Calculated properties

Within B2GP-PLYP-D3(BJ)//ωB97X-D3(BJ), the gas-phase dissociative ionization e⁻ + HfCp(NMe2)2 → HfCp(NMe2) + NMe2⁺ + 2 e⁻ (remark: not checked against measurements; a ground state's spin is unsure; the ion is taken intact, though it has a lower isomer) is found to have a thermochemical threshold energy at 0 K of 12.89 eV.
Within r2SCAN-D4//ωB97X-D3(BJ), the gas-phase dissociative ionization e⁻ + SiMe3(NHtBu) → SiMe3 + NHtBu⁺ (rearranged) + 2 e⁻ (remark: not checked against measurements) is found to have a thermochemical threshold energy at 0 K of 9.05 eV.
Within B2GP-PLYP-D3(BJ)//ωB97X-D3(BJ), the gas-phase ion-pair dissociation e⁻ + AsH2(OH) → AsH(OH)⁺ + H⁻ + e⁻ (remark: not checked against measurements) is found to have a thermochemical threshold energy at 0 K of 10.60 eV.
dissociative electron attachment to gas-phase CFClI2 yielding F⁻ and CClI2 was studied in CCSD(T)//ωB97X-D3(BJ) (remark: not checked against measurements), where its thermochemical threshold energy at 0 K equals 0.94 eV.
the gas-phase reaction e + FSO3H → OSFO2 + H⁺ + 2e (parent molecule: fluorosulfonic acid) was studied in ωB97M-V//ωB97X-D3(BJ) (remark: not checked against measurements), where its thermochemical threshold energy at 0 K equals 18.15 eV.
the gas-phase dissociative ionization e⁻ + Mg(thd)2 → Mg(thd) + thd⁺ (rearranged) + 2 e⁻ (thd: 2,2,6,6-tetramethyl-3,5-heptanedionato) was studied in B2GP-PLYP-D3(BJ)//ωB97X-D3(BJ) (remark: not checked against measurements), where its thermochemical threshold energy at 0 K equals 11.60 eV.
dissociative electron attachment to gas-phase C2HF3 yielding H⁻ and C2F3 (parent molecule: trifluoroethylene) was studied in PBE0-D3(BJ)//ωB97X-D3(BJ) (remark: not checked against measurements), where its thermochemical threshold energy at 0 K equals 4.27 eV.
Within B2GP-PLYP-D3(BJ)//ωB97X-D3(BJ), dissociative electron ionisation of an isolated MgF(OH) molecule into Mg(OH)⁺, atomic fluorine and 2 outgoing electrons (remark: not checked against measurements) is found to have a thermochemical threshold energy at 0 K of 13.44 eV.
the polar dissociation of an isolated Y(NH2)3 molecule to Y(NH2)2⁺ and NH2⁻ by electron impact was studied in B2GP-PLYP-D3(BJ)//ωB97X-D3(BJ) (remark: not checked against measurements), where its thermochemical threshold energy at 0 K equals 9.00 eV.
the gas-phase dissociative ionization e⁻ + TiFCl → TiF + Cl⁺ + 2 e⁻ was studied in PBE0-D3(BJ)//ωB97X-D3(BJ) (remark: not checked against measurements), where its thermochemical threshold energy at 0 K equals 17.86 eV.
the gas-phase ion-pair formation e⁻ + C6H5I → Ph⁺ + I⁻ + e⁻ (parent molecule: iodobenzene) was studied in B2GP-PLYP-D3(BJ)//ωB97X-D3(BJ) (remark: not checked against measurements), where its thermochemical threshold energy at 0 K equals 8.15 eV.
Within CCSD(T)//ωB97X-D3(BJ), the SbCl2⁺ + SH + 2e⁻ channel in electron ionization of gas-phase SbCl2(SH) (remark: not checked against measurements) is found to have a thermochemical threshold energy at 0 K of 10.85 eV.
the gas-phase dissociative ionization e⁻ + Si(OMe)3 → Si(OMe)2⁺ + OCH3 + 2 e⁻ was studied in CCSD(T)//ωB97X-D3(BJ) (remark: not checked against measurements), where its thermochemical threshold energy at 0 K equals 11.43 eV.
the gas-phase dissociative ionization e⁻ + MgH(NH2) → MgH⁺ + NH2 + 2 e⁻ was studied in PBE0-D3(BJ)//ωB97X-D3(BJ) (remark: not checked against measurements), where its thermochemical threshold energy at 0 K equals 10.48 eV.
Within ωB97M-V//ωB97X-D3(BJ), the gas-phase dissociative electron attachment e⁻ + Cu(OH)(Me-amd) → Cu(Me-amd) + OH⁻ (Me-amd: N,N'-dimethylacetamidinato) (remark: not checked against measurements) is found to have a thermochemical threshold energy at 0 K of 1.46 eV.
dissociative electron attachment to gas-phase InH2 yielding H⁻ and InH was studied in ωB97M-V//ωB97X-D3(BJ) (remark: not checked against measurements), where its thermochemical threshold energy at 0 K equals 0.69 eV.
the gas-phase dissociative electron attachment e⁻ + YCl2(NHMe) → YCl(NHMe)⁻ + Cl was studied in B2GP-PLYP-D3(BJ)//ωB97X-D3(BJ) (remark: not checked against measurements), where its thermochemical threshold energy at 0 K equals 4.28 eV.
the gas-phase dissociative ionization e⁻ + Zn(NHMe)2 → Zn(NHMe) + NHMe⁺ (rearranged) + 2 e⁻ was studied in B2GP-PLYP-D3(BJ)//ωB97X-D3(BJ) (remark: not checked against measurements), where its thermochemical threshold energy at 0 K equals 9.20 eV.
dissociative electron ionisation of an isolated MoOS molecule into MoS⁺, atomic oxygen and 2 outgoing electrons was studied in r2SCAN-D4//ωB97X-D3(BJ) (remark: not checked against measurements), where its thermochemical threshold energy at 0 K equals 13.89 eV.
electron ionization of gaseous Ni(CO)2(PF3) with neutral loss of Ni(CO)2 to leave PF3⁺ and 2 free electrons was studied in r2SCAN-D4//ωB97X-D3(BJ) (remark: not checked against measurements), where its thermochemical threshold energy at 0 K equals 12.51 eV.
Within r2SCAN-D4//ωB97X-D3(BJ), the gas-phase ion-pair formation e⁻ + n-Si4H10 → SiH3SiH2SiH2⁺ + SiH3⁻ + e⁻ (parent molecule: tetrasilane) (remark: not checked against measurements) is found to have a thermochemical threshold energy at 0 K of 8.62 eV.
Within r2SCAN-D4//ωB97X-D3(BJ), the gas-phase dissociative ionization e⁻ + ZrCl3(NMe2) → ZrCl2(NMe2) + Cl⁺ + 2 e⁻ (remark: not checked against measurements) is found to have a thermochemical threshold energy at 0 K of 18.05 eV.
the gas-phase dissociative ionization e⁻ + BeMe → Be⁺ + CH3 + 2 e⁻ was studied in PBE0-D3(BJ)//ωB97X-D3(BJ) (remark: not checked against measurements), where its thermochemical threshold energy at 0 K equals 11.35 eV.
the gas-phase reaction e + SiH3F → SiH3 + F⁺ + 2e was studied in PBE0-D3(BJ)//ωB97X-D3(BJ) (remark: not checked against measurements), where its thermochemical threshold energy at 0 K equals 23.60 eV.